Calculated properties

tetragonal SrNiSi₃ [#107] by r²SCAN -> formation energy from the elements -0.45 eV atom⁻¹
trigonal SrMg₂Sb₂ [#164] by r²SCAN+rVV10 -> effective mass of holes in the a–b plane 0.51 mₑ, m_h* along c 0.46 mₑ
cubic RhInSb [#216] by r²SCAN -> formation energy from the elements -0.43 eV atom⁻¹
tetragonal Ba₂Pd₃GaSn₄ [#115] by r²SCAN -> plasma frequency ω_p 4.37 eV, rms band velocity at the Fermi level 6.54 ×10⁵ m/s, ρ_0 × λ 17.3 ×10⁻¹⁶ Ω m², minimum plasma frequency 2.68 eV, plasma frequency along the direction where it is highest 5.01 eV, ρ × λ (best axis) 13.3 ×10⁻¹⁶ Ω m²
triclinic Tl₃B₃S₁₀ [#2] by r²SCAN -> mean Bader effective charge Q_B of Tl 0.67 e, mean Bader effective charge Q_B of B 1.64 e, mean Bader effective charge Q_B of S -0.69 e
Ca4SbAsO [I4mm] by GW (G0W0 from r²SCAN) -> calculated energy band gap 2.45 eV
monoclinic KScSiSe₄ [#11] by r²SCAN+rVV10 -> energy above the hull (EAH) 31 meV/atom, cohesive energy E_c 4.25 eV atom⁻¹, mass density 3.88 g/cm^3
orthorhombic CsGdMgS₃ [#63] by r²SCAN+rVV10 -> formation energy from the elements -1.95 eV atom⁻¹